Calculated properties

Crystal	Space group	Functional	E_form [eV atom⁻¹]
tetragonal K₃BiCo₂W₂O₁₂	P4₂/nnm, No. 134	r²SCAN+U	-1.81
triclinic (N₄H₄)(Cl₂)₂	P-1, No. 2	r²SCAN+rVV10	-0.05
monoclinic CaF₂·6H₂O	C2, No. 5	r²SCAN+D3	-1.49
monoclinic AgSnF₈	C2/m, No. 12	r²SCAN	-1.73
tetragonal Cu₂CoI₄	I-42m, No. 121	r²SCAN+U+rVV10	-0.22
monoclinic K₂Hg₃O₄	C2/m, No. 12	r²SCAN	-0.79
orthorhombic Na₂MnCl₄	Pbam, No. 55	r²SCAN+U	-1.89
rhombohedral lead fluorosilicate (PbSiF₆)	R-3, No. 148	r²SCAN	-3.15